Simulation summary

L12 TiCo3 in Pm-3m; GGA-PBE; net magnetization 0.68 Bohr magnetons per atom
SnGe3Te4 in R3m; r2SCAN+rVV10; net magnetization 0.00 Bohr magnetons per atom
SrCS3 in R3c; r2SCAN+rVV10; net magnetization 0.00 Bohr magnetons per atom
KCu2NbS4 in Ama2; r2SCAN meta-GGA; net magnetization 0.00 Bohr magnetons per atom